Computed values

Q: What does PBEsol (partly with r2SCAN force constants) + T-matrix and Boltzmann transport give for F incorporated on the O sublattice in ZnInGaO4 [R3m] (ordered structure, O site coordinated by 1 Ga and 3 Zn, +1 charge state, electron-phonon scattering neglected, defect concentration 1×10²⁰ cm⁻³) (remark: the same calculation in r2SCAN missed its lab check on dopants that give free carriers; the real, disordered material conducts heat much less well)?
A: The average phonon-defect scattering rate at 0.5 THz due to the mass difference only is 1.2e-05 ns⁻¹, the average phonon-defect scattering rate at 1 THz due to the mass difference only is 0.00019 ns⁻¹, the average phonon-defect scattering rate at 1.5 THz due to the mass difference only is 0.00093 ns⁻¹, the average phonon-defect scattering rate at 2 THz due to the mass difference only is 0.0034 ns⁻¹, the average phonon-defect scattering rate at 3 THz due to the mass difference only is 0.035 ns⁻¹ and the average phonon-defect scattering rate at 4 THz due to the mass difference only is 0.044 ns⁻¹.